First-principles data

- Cd<sub>2</sub>SnS<sub>2</sub>Se(11-20) surface in P3m1, trigonal, 9.9 Å thick layer: HISS conduction band minimum below the vacuum level 4.0 eV
- nevskite (BiSe) in P-3m1, trigonal, Ta substituting for Bi (Ta<sub>Bi</sub>) (site 1 of 3), substituted fraction x = 1/18: rVV10 energy of substitution 0.8 eV
- V<sub>3</sub>Mo(001) surface in Cmcm, orthorhombic, 8.6 Å thick layer: PBEsol vacuum work function 4.8 eV
- RuSnPb<sub>7</sub> in P-6, hexagonal: PBEsol polycrystalline shear wave velocity 1.080 km/s, θ<sub>D</sub>^el 120.9 K
- Ba2ZrSnO6 in Fm-3m, Bi substituting for Sn, 1 in 4: HSE06 (remark: doubtful: it includes the strain energy of another functional's geometry) energy of substitution 3.8 eV
- RbKOsO<sub>2</sub>F<sub>4</sub> in Cm, monoclinic: PBEsol (remark: doubtful) hole eff. mass (directional harmonic avg.) 8.637 m_e
- MoIr<sub>3</sub>Al<sub>2</sub>(110) surface in P4/mmm, tetragonal, 10.2 Å thick layer: HSE06 vacuum work function 4.8 eV
- Sc<sub>5</sub>Pd<sub>4</sub>Zn(110) surface in P4/mmm, tetragonal, 4.6 Å thick layer: PET-OMat-S (machine-learned potential) surface energy γ 1.1 J m⁻²
- ScNi<sub>5</sub>Ga<sub>7</sub> in C2, monoclinic, neutral Ga vacancy (V<sub>Ga</sub>) (next to 7 Ga, 6 Ni and 1 Sc), 26-atom cell, μ<sub>i</sub> = μ<sub>i</sub>(pure element): PBEsol ΔE<sub>f</sub> 1.4 eV
- In2AlPSb2 in Pm: r²SCAN calculated density 4.939 g/cm³, mean nearest-neighbor separation 2.586 Å, unit-cell parameter a 7.584 Å, cell length b 4.383 Å, lattice parameter c 10.74 Å, interaxial angle β in the conventional cell 90.16 degrees
- Ta4Nb3V in P4/mmm, Pb substituting for Nb (14-fold site), 1 in 12: HSE06 energy of substitution 0.0 eV
- Heusler LiRhGa<sub>2</sub>, Fe substituting for Rh (Fe<sub>Rh</sub>), substituted fraction x = 1/8: HSE06 energy of substitution 2.2 eV